Calculated properties

1. CrPtPd₆ (P4/mmm), Ag dopant on a Pt site (Ag_{Pt}), 1 in 4: HSE (remark: doubtful) total spin magnetic moment of the cell 8.456 μ_B
2. Li₂PbGeS₃Se (0 1 0) (Cm), 13.8 Å film: HSE03 E_vac − E_CBM 2.9 eV
3. Ti₂TaAg₃Al₆ (I4mm): HSE DOS near EF (about ±0.4 eV) 0.432 states/eV per atom
4. Sr₂PdNiAs₄ (Pm): GGA-PBEsol (remark: doubtful: the average over energy may be far from the value at the Fermi level itself, and can even change the other way) DOS near EF (about ±0.4 eV) 0.395 states/eV per atom
5. Sc5Co4Sn (P4/mmm): MACE-MPA-0 (machine-learned potential) polycrystalline shear modulus in the Voigt-Reuss-Hill approximation 44.92 GPa, VRH-averaged elastic modulus E 116.9 GPa, c11 197.0 GPa, c12 49.19 GPa, c13 65.13 GPa, c33 136.8 GPa
6. MgPSe₃, Bi dopant on a Se site (Bi_{Se}) in a sheet, 1 in 24: HSE (remark: doubtful) valence band maximum below the vacuum level 5.8 eV
7. SrCa3Rh (R-3m), Cd substituting for Ca, 1 in 21: r²SCAN substitution energy E_sub 0.1 eV
8. Zn2PAt (I-42d): PET-MAD-S 1.6 (machine-learned potential) polycrystalline shear modulus in the Voigt-Reuss-Hill approximation 19.64 GPa, VRH-averaged elastic modulus E 51.12 GPa, c11 58.98 GPa, c12 30.74 GPa, c13 35.66 GPa, c33 65.71 GPa